alpha-cristobalite SiO2 [P41212]; r2SCAN+rVV10; magnetization M 0.00 μB/atom
lanthanum indium oxide (La₃InO₆) [#148]; DFT-r2SCAN; magnetization M 0.00 μB/atom